Simulation summary

Calculations on AlBiSe2F4 (space group #4) with r²SCAN+rVV10 yield a volume of 17.4 A^3/atom. As measured, Mn0.50Zn0.50 (alloy, β1, CsCl type, Pm-3m) has an ordered moment of 3.4 μB (for Mn, canted, total Mn moment, neutron diffraction). With r2SCAN, we obtain for B2 ZnMn (space group #221) a largest atom-resolved magnetic moment of 3.83 Bohr magnetons, a magnetisation μ_0M of 0.00 T, an absolute value of the spin polarization at E_F of 0.00 % and an energy advantage of parallel spin alignment over the best alternative arrangement of -25 meV per magnetic atom. With r2SCAN, we obtain for WLaSr3N5 (space group #4) a heat of formation of -1.02 eV/atom. Calculations on CrCaAs (space group #129) with r2SCAN yield a ρ_calc of 4.42 g cm⁻³, an E_hull (compound itself excluded from the hull) of 33 meV atom⁻¹, a cohesive energy of the solid of 3.65 eV/atom and a total density of states (TDOS) at E_F of 0.08 per eV per atom. Calculations on Li9Fe6CrP8O32 (space group #6) with r²SCAN+U yield a compression modulus of 97 GPa. Calculations on a neutral O monovacancy (V(O)) in alpha-PbO2-type silica with r²SCAN with the RPA's correction yield a vacancy formation energy for the most electronegative species with RPA correction of 7.01 eV. With r2SCAN, we obtain for iron mononitride (space group #131) a heat of formation of 0.11 eV/atom. With r2SCAN, we obtain for Os2Si (space group #194) a calculated band gap of 0.00 eV. With r2SCAN, we obtain for PtCaBaAs2 (space group #36) a volume of 25.6 A^3/atom. Calculations on TiK4SiF12 (space group #164) with r2SCAN yield a G-modulus of 17 GPa and a Young's modulus of 43 GPa. Calculations on NiNbAs2 (space group #62) (spin polarisation off) with r²SCAN+rVV10 yield a heat of formation of -0.57 eV/atom. Calculations on Sn2ZnSb2 (space group #36) with r²SCAN+rVV10 yield a heat of formation of -0.05 eV/atom. With r2SCAN, we obtain for Re3OsN (space group Pmm2) a volume of 12.6 A^3/atom. Calculations on Ni3CaSe4 (space group #63) with r2SCAN yield a ρ_calc of 5.97 g cm⁻³, an E_hull (compound itself excluded from the hull) of 59 meV atom⁻¹ and a cohesive energy of the solid of 4.05 eV/atom. As measured, TiGe (orthorhombic, Pmm2) has a density of 5.86 g/cm³. Calculations on TiGe (space group #63) with r2SCAN yield a ρ_calc of 6.26 g cm⁻³, a cohesive energy of the solid of 4.91 eV/atom and a total density of states (TDOS) at E_F of 0.453 per eV per atom. With r2SCAN, we obtain for BeMn4 (space group #221) a G-modulus of 42 GPa and a Young's modulus of 91 GPa.